Simulation summary

According to DD-PBE0 on HSE06 geometries, Pd on Ga's site in β-Ga2O3 (C2/m) (charge -1, spin 1, on the Ga site with 6 O at a mean 2.00 Å, about Cs symmetry, nucleus: Ga with 4 O at 1.79 to 1.87 Å, 3.4 Å from the atom with the most spin, mean of 2 alike) has a quadrupole coupling eQVzz/h of ⁶⁹Ga of 22.1 MHz and a net spin on the atom (in its Voronoi cell) of 0.004 electrons.
At the HSE06 hybrid DFT level, Cd on Ga's site next to interstitial Li in wurtzite GaN (P63mc) (charge +1, spin 1/2, about Cs symmetry, nucleus: Ga with 4 N at 1.94 Å, 1.94 Å from the atom with the most spin, mean of 2 alike) shows a quadrupole coupling eQVzz/h of ⁶⁹Ga of 11.2 MHz, a field-gradient asymmetry η of 0.44, a net spin on the atom (in its Voronoi cell) of -0.006 electrons, a net s spin on the atom (in its PAW sphere) of -0.005 electrons, a net p spin on the atom (in its PAW sphere) of -0.009 electrons and a net d spin on the atom (in its PAW sphere) of 0.009 electrons.